DFT results

## amorphous InGaZnO4 of low density (5.53 g/cm³), O atom (bonded to 3 In and 1 Zn at 1.92 to 2.33 Å), defect-free, quenched sample 8
HSE06 on r2SCAN geometries results
remark: such values missed their lab check; a learned potential made the glass; the sign means little, as η is near 1
¹⁷O quadrupole coupling constant (C_Q): -1.95 MHz